DFT results

According to DD-r²SCAN, the complex formed by a C substitutional and a N substitutional (CSi–NSi) in Si (silicon) (most favourable atomic arrangement for each defect charge) has a lowest principal value of the defect elastic dipole, q = -1, Fermi energy at the valence-band maximum (expansion positive) of -33.1 eV, a P2 (principal elastic dipole components ordered P1 ≤ P2 ≤ P3, positive = expansive), q = -1, EF = E_VBM of -33.1 eV and a largest principal value of the elastic dipole tensor in charge state -1 with the Fermi level at the VBM (positive for lattice expansion) of -3.7 eV.
According to GGA-PBEsol, polar orthorhombic (Pca21) HfO2 with Nd on 6.25% of the cation sites and compensating vacancies on 1.56% of the O sites (stress-free, one quasi-random Hf30Nd2O63 cell, uniform polarization reversal with the polar and spacer layers swapping roles) (remark: not checked against measurements; another path to the same state is lower) has a barrier height for polarization switching of 84.6 meV per formula unit.
According to r²SCAN, substitutional Be on the Al site (BeAl) in alpha-alumina (R-3c) has a number of singly occupied orbitals in the +3 charge state of 0.0, a number of singly occupied orbitals in the 0 charge state of 1 and a number of singly occupied orbitals in the -1 charge state of 0.0.
At the ωB97M-V/C-PCM//B3LYP-D4 level, the aqueous cleavage of the Si-O bond of Si(CH3)2(CH2OC(O)(C(CH3)(=CH2)))-OCH2CH3 by acid hydrolysis with H3O⁺ (plus 3 explicit H2O, etchant conc. 1 M, proceeding associatively) (remark: this method missed its lab check) shows a Δ‡G at 25 °C (greatest increase from the reactants or any preceding local minimum) of 66.8 kJ mol⁻¹ and a log10 k (Eyring, per bond, k in s⁻¹, 25 °C, 1 M etchant) of 1.1.
According to ωB97M(2)//PBE0-D3(BJ), the gas-phase reaction Cu(acac)2 → Cu(acac) + acac (acac: acetylacetonate) (remark: not checked against measurements) has a reaction enthalpy ΔrH at T = 298 K of 273.1 kJ mol⁻¹.
According to harmonic transition-state theory on rev-vdW-DF2, the decomposition of surface-bound CHC to surface-bound C2 and hydrogen adatom on Rh(211) (remark: this method missed its lab check on barriers) has a log10 k_fwd (s⁻¹) at 200 °C of 3.4, a log10 k_fwd (s⁻¹) at 300 °C of 5.1, a log10 k_fwd (s⁻¹) at 400 °C of 6.4 and a 300 °C reverse rate constant per site at unit coverages, log10(k/s⁻¹) of 7.2.
According to a collision-limit estimate on PBE0-D3(BJ), the gas-phase reaction SiCl3(NSi2H6) → SiCl3 + NSi2H6 (NSi2H6: disilylamido) (remark: not checked against measurements) has an upper bound on log10(k∞/s⁻¹) at 200 °C of -30.7, an upper bound on log10(k∞/s⁻¹) at 300 °C of -21.8 and an upper bound on log10(k∞/s⁻¹) at 400 °C of -15.6.
At the ωB97M-V/SMD//B3LYP-D4 with 12 explicit outer waters and a learned potential's vibrations level, the aqueous conversion of [Fe(C6H5O7)(OH)(H2O)2]⁻ (octahedral, sextet, ligand bound by 1 alcohol O and 2 carboxyl O, protonated at carboxyl O) to [Fe(C6H5O7)(OH)(H2O)2]⁻ (octahedral, sextet, ligand bound by 1 alcohol OH and 2 carboxyl O, protonated at coordinated alcohol O) (ligand, in any protonation state: citrate) (remark: not checked against measurements; unsure by about 10 kJ/mol) shows a standard Gibbs energy change (ΔG°, 25 °C) of 3.0 kJ mol⁻¹.
At the r²SCAN + a Boltzmann-Landauer line model level, a polycrystalline θ-CuAl2 interconnect line with no liner (trench twice as deep as wide, 295 K, diffuse walls, grains as long as the conductor is wide) (remark: not checked against measurements; some of the line model's inputs missed their lab checks; the comparison may favor copper; the grain boundaries' resistance may not be converged) shows a ratio of its resistance to that of a Cu line with a 2 nm liner at 10 nm trench width of 0.940, a ratio of its resistance to that of a Cu line with a 2 nm liner at 20 nm trench width of 1.73 and a ratio of its resistance to that of a Cu line with a 2 nm liner at 50 nm trench width of 2.46.
According to rev-vdW-DF2, the band of the antisymmetric C-H stretch of CH2 bonded to C and S (mixed with the antisymmetric C-H stretch of CH3 bonded to C; one mode per cell) at the reacting site after the step EtSH → SEt* + H* (EtSH dissociates at a bond to H) on bare Mo(110) (1.1 nm² cell) (remark: not checked against measurements; the product may have lower forms) has an IR band intensity per simulation cell (electric field along the surface normal) of 0.1 km/mol.
According to LAK on r²SCAN geometries, an H atom (neighbours Ga at 1.68 Å (which has 4 O), In at 2.00 Å (5 O); nearest O at 2.52 and 2.54 Å; H at 2.20 Å) at an O vacancy holding two H (charge +1; as two H on metals; the missing O was bonded to 1 In and 3 Ga; nearest metals Ga at 2.1 Å, Ga at 2.3 Å, In at 2.3 Å, Ga at 2.9 Å and In at 3.6 Å) in amorphous In-Ga oxide (In:Ga = 1:5) (remark: a learned potential made the glass; the structure isn't a minimum in HSE06; this form is never the stable one in HSE06) has a ¹H isotropic hyperfine parameter a of 73.6 MHz, a principal ¹H hyperfine coupling constant of least magnitude of 68.7 MHz, a principal value of A(¹H) with the second-largest magnitude of 71.4 MHz and a principal hyperfine parameter Aii of ¹H (largest in magnitude) of 80.8 MHz.
According to LDA, wurtzite GaN in which Ca replaces 6.25% of the cations and 2.08% of the N sites are left vacant for charge compensation (cell relaxed to zero stress, single Ga₄₅Ca₃N₄₇ SQS, all units switched together via the layered hexagonal phase) (remark: not checked against measurements) has a barrier height for polarization switching of 395.2 meV per formula unit, a ΔE between final and initial polarization states, E_final − E_initial, with dopants kept on their original sites of 1.5 meV per formula unit and a spontaneous polarisation along c, taken as half the switched charge of 128.3 μC cm⁻².
According to r²SCAN on HSE06 geometries, interstitial N in HfZrO4 (Pc) (polar orthorhombic phase, Hf and Zr in alternate (001) planes, charge -2, spin 1/2, about C1 symmetry, nucleus: N with 1 O at 2.05 Å, 2 Zr at 2.11 to 2.27 Å and 2 Hf at 2.11 to 2.46 Å, part of the defect and with the most spin) (remark: this charge is never the stable one) has a ¹⁴N NQCC of 4.60 MHz and a N↑ − N↓ in the atom's Voronoi cell of 0.630 electrons.
According to r²SCAN+rVV10, AlN:B (layered hexagonal, planarity enforced, 8.33% of all cation sites, alternate (0001) planes doped) (supercell of Al₄₄B₄N₄₈, σij = 0 for all components) (remark: not checked against measurements) has a ΔE vs. wurtzite (B4) of 263.9 meV per formula unit.
At the LDA level, SrHfO₃ perovskite (1 Mg_Hf + 1 O vacancy per 8 f.u.) (most stable configuration found, fully relaxed, P1 symmetry, pseudocubic a ≤ b ≤ c) (remark: the same calculation in r2SCAN+rVV10 missed its lab check) shows a soft-mode frequency along the a axis of 197 1/cm, a soft-mode frequency (E ∥ b) of 250 1/cm, a soft phonon frequency for polarization along c of 211 1/cm, a soft-mode fraction of the ionic dielectric constant along a of 0.12, a soft-mode fraction of the ionic dielectric constant along b of 0.08 and a soft-mode fraction of the ionic dielectric tensor component ε_ion,cc of 0.13.
According to scalar-relativistic r²SCAN, the boron–chlorine neutral-atom pair in isolation (lowest-energy state found, separate α and β spatial orbitals) has a ⟨S²⟩ value at R = 0.07 Å of 6.00, a ⟨S²⟩ value at R = 0.1 Å of 6.00, a ⟨S²⟩ value at R = 0.125 Å of 2.01, a ⟨S²⟩ value at R = 0.15 Å of 2.00, a ⟨S²⟩ value at R = 0.2 Å of 2.00 and a ⟨S²⟩ value at R = 0.25 Å of 2.00.
At the harmonic transition-state theory on rev-vdW-DF2 level, the reaction Nb(N(CH3)2)4* → Nb(N(CH3)2)3* + N(CH3)2* on Si-terminated NbSi2(10-12) (remark: this method missed its lab check on barriers) shows a log10 k_fwd (s⁻¹) at 200 °C of 9.6, a log10 k_fwd (s⁻¹) at 300 °C of 10.2, a log10 k_fwd (s⁻¹) at 400 °C of 10.6 and a 300 °C reverse rate constant per site at unit coverages, log10(k/s⁻¹) of -8.6.
At the PBE0-D3(BJ)/SMD//B3LYP-D4 level, the aqueous cleavage of the Ti-O bond of Ti(OH)3-OTi(OH)3 (a cluster model of TiO2) by acid hydrolysis with H3O⁺ (3 further explicit waters, etchant at 1 mol/L, hydrolysis) (remark: this method missed its lab check; the change with temperature is unreliable; the metal has fewer neighbors than in many solids, so may react far more easily than its film; the metal may hold too few waters; ωB97M-V's barriers on metals are below measured ones; forms with a further bridge, which can be much lower, were left out) shows a log10 k (Eyring, per bond, k in s⁻¹, 80 °C, 1 M etchant) of 4.2 and a log10 k (Eyring, per bond, k in s⁻¹, 160 °C, 1 M etchant) of 3.6.
At the transition-state theory on optB88-vdW//r²SCAN+rVV10 level, the reaction Hf(NMe2)4 → C8H23HfN4* + H* (by C-H scission; Hf(NMe2)4 = tetrakis(dimethylamido)hafnium) at a full inhibitor layer of butanethiol (bound by BuSH → C4H9* + S* + ½ H2; 2.7 per nm²) on clean W(110) (10 Pa gas pressure, 1.48 nm² cell) (remark: not checked against measurements; with estimated vibrations) shows an Arrhenius parameter Ea for the rate constant from the adsorbed state at 250 °C of 0.43 eV, a log10[k(250 °C)/s⁻¹] for the adsorbed precursor state reacting of 4.3, a decadic logarithm of the reverse reaction rate constant, k in s⁻¹, at 250 °C of 9.4 and a log10 of the reaction probability per impingement at T = 250 °C of -5.3.
According to rev-vdW-DF2, AlFI₂ on the Al/Ni-terminated (110) surface of NiAl (remark: a bond is so stretched that an adsorbate may be little more than its pieces; some starts fell apart, so it may be short-lived) has a nearest-neighbour Al_ads–Ni_surf distance of 2.30 Å, a shortest Al-Al bond length at the adsorbate/surface interface of 2.76 Å, a nearest-neighbour F_ads–Al_surf distance of 1.97 Å, a nearest-neighbour I_ads–Ni_surf distance of 2.67 Å, a nearest-neighbour I_ads–Al_surf distance of 2.94 Å and an Al–F bond distance in the adsorbate of 1.80 Å.
At the LAK on r²SCAN geometries level, an O atom (bonded to 3 In and 1 Ga; 2.95 Å from the defect) at an O vacancy holding two H (charge +2; as one H on metal and a hydroxyl; the missing O was bonded to 4 In; nearest metals In at 2.0 Å, In at 2.3 Å, In at 2.4 Å, In at 2.7 Å and In at 3.6 Å) in amorphous InGaZnO_x (In/Ga/Zn molar ratio 2/1/1) (remark: such values missed their lab check; a learned potential made the glass) shows an electric quadrupole coupling constant C_Q of the O-17 nucleus of 2.60 MHz.
According to LAK on r²SCAN geometries, an In atom (bonded to 6 O; 3.39 Å from the defect) at interstitial H (charge -1; as H on metal; nearest metals In at 1.8 Å, In at 1.9 Å, Zn at 2.6 Å, Ga at 2.8 Å and In at 3.4 Å) in low-density amorphous InGaZnO₄ (5.24 g/cm³) (remark: such values missed their lab check, which had only other elements; a learned potential made the glass; usually not the lowest form at this charge; includes a lasting rearrangement of the glass) has a C_Q (e²qQ/h) of ¹¹⁵In of 78 MHz.
According to RPBE//rev-vdW-DF2, the surface reaction HCN(a) → CH(a) + N(a) on the Si termination of HfSi(210) (unit cell axes b < c < a) (remark: not checked against measurements) has a reaction energy with each species adsorbed separately of -0.84 eV.
According to optB88-vdW//rev-vdW-DF2, the reaction Ni(EtCp)* + H* → Ni* + EtCpH* on Ni/Si-terminated NiSi(111) (EtCpH: 1-ethylcyclopentadiene) (remark: this method puts whole depositions too far uphill) has a reaction energy with each species adsorbed separately of 0.26 eV.
According to scalar-relativistic CCSD(T), the neon–rhenium neutral-atom pair in isolation (lowest-lying state found, classical elastic scattering, repulsive part of the interaction, vs. relative kinetic energy) (remark: not checked against measurements) has a transport cross section at 100 eV of 3.34 Å² and a transport cross section at 300 eV of 1.97 Å².
According to HSE06-D3(BJ) on r²SCAN+rVV10 geometries, a parallel BN bilayer along the Ab Bc → Ab Ca sliding path (+4% in-plane biaxial strain, sites labeled bottom to top, uppercase for anions and lowercase for cations) (remark: not checked against measurements) has a change in the electrostatic potential offset (upper vacuum plateau minus lower) of -269.4 mV and a magnitude of ΔP_2D/2 on switching (out-of-plane dipole per unit area) of 1.193 pC/m.
At the CCSD(T)//PBE0-D3(BJ) level, the gas-phase reaction Sc(OEt)3 + H2O → Sc(OH)(OEt)2 + EtOH (remark: not checked against measurements; the saddle lies below the separated products; the reactants first form a complex; the barrier from the reactants' complex may be much higher) shows a HTS − ΣH(separated reactants) at 298 K, one step of -75.4 kJ mol⁻¹.
According to harmonic transition-state theory on r²SCAN+rVV10//rev-vdW-DF2, the reaction Me-amd* → CH3NC(CH3)NCH2* + H* on Ru(0001) (Me-amd: N,N'-dimethylacetamidinate) (remark: the same calculation in rev-vdW-DF2 missed its lab check on barriers) has a log10 k_fwd (s⁻¹) at 200 °C of 9.6, a log10 k_fwd (s⁻¹) at 300 °C of 10.3, a log10 k_fwd (s⁻¹) at 400 °C of 10.8 and a 300 °C reverse rate constant per site at unit coverages, log10(k/s⁻¹) of 5.5.
At the PBEsol ΔSCF on r²SCAN+rVV10 geometries level, an N atom (in C4H12N2Ti; bonded to 2 C and Ti, and to Ti of the surface) of the adsorbed product of the step O-H* + O-Ti(NMe2)3* → (O)2Ti(NMe2)2* + HNMe2 (earlier: Ti(NMe2)4 binds at O-H and loses NMe2 as HNMe2) on hydroxylated anatase TiO₂(001) at a terminal OH coverage of 4.7 nm⁻² (θ = 0.78 nm⁻²) (remark: not checked against measurements; the real surface's full reconstruction is left out; the product may have lower forms) shows a N 1s XPS chemical shift vs. N bonded to 2 C and Ti in gas-phase Ti[N(CH3)2]4 of 0.77 eV.
At the ωB97M-V//ωB97X-D3(BJ) level, the gas-phase dissociation InCl(NMe2)2 → In(NMe2)2 + Cl (remark: not checked against measurements) shows a BDE(0 K) of 4.09 eV.
At the r²SCAN+rVV10 on rescaled r²SCAN geometries level, an O interstitial (Oᵢ) in hexagonal TaN (tantalum nitride) (P-62m) (ground-state configuration, O adjacent to 4 Ta and 6 N, O₂ gas as the O reservoir) (remark: not checked against measurements) shows an E_sol (no ZPE) of -2.49 eV and a solution energy including r2SCAN zero-point energy of -2.42 eV.
According to r²SCAN+rVV10, a loss peak (mostly the Si-H stretch of SiH2 bonded to two Ge; the lower in wavenumber of 2 such) in the infrared difference spectrum (after less before, reacting groups only, field normal to the surface, 20 cm-1 line width) of the step H* + H* → H2(g) (with both atoms from the first of two neighbouring top atoms that aren't dimerised (SiH-H and SiH-H); each site atom also has an outer H) on H-covered Ge(001)-2×1, with its top layer of Si (2.6 nm² per periodic cell) (remark: not checked against measurements; this method's intensities are noisy on Si and Ge, and weak ones by twofold or more; the product may have lower forms) has an IR band strength lost per cell, taken as that of one line with the same peak amplitude of 6.8 km/mol.